DFT results

Compound & System & Theory & Remark & Result \\
\hline
amorphous HfO2 with 6.7 OH per nm² & reaction O-H* + Ru(tmm)(CO)3 → O-Ru(CO)3(tmm·H)* (Ru(tmm)(CO)3 = tricarbonyl(trimethylenemethane)ruthenium) at a full inhibitor layer of butanethiol (bound by BuSH + OH* → C4H9S* + H2O; 3.3 per nm²), 1.19 nm² cell & r2SCAN+rVV10 & not checked against measurements; one patch of a glass that a learned potential made & reaction energy from the separated reactants to the adsorbed products 0.84 eV \\
clean RuAl(110) slab & surface Ru atom (bonded to 6 Al and 4 Ru, and to O of the adsorbate; 0.1 Å above the adsorbate-free surface's top heavy atom) beside intact adsorbed SiMe3(OH), θ = 1.00 nm⁻² & r2SCAN ΔSCF on r2SCAN+rVV10 geometries & its lab check passed, but had no case like this; its calibration, in a metal, may not carry over & Fermi-referenced Ru 3d5/2 XPS binding energy calibrated to a single measured peak 278.78 eV \\